Calculated properties

Calculations on Y2La2Ba3O9 (R3, rhombohedral) with r²SCAN yield a computed energy gap of 3.61 eV.
Calculations on Mg2BaAs2 (I4/mmm, tetragonal) with GGA-PBEsol yield a formation enthalpy of -0.92 eV per atom.